Computed values

Within r2SCAN+U, Sr3Fe2O5 (space group No. 65) is found to have a dNN(Fe–O) of 1.99 Å and a dNN(Sr–O) of 2.55 Å.

Sr2RhRuO6 (space group No. 148) was studied in DFT (r2SCAN), where its dNN(Ru–O) equals 1.96 Å, its dNN(Rh–O) equals 2.03 Å and its dNN(Sr–O) equals 2.47 Å.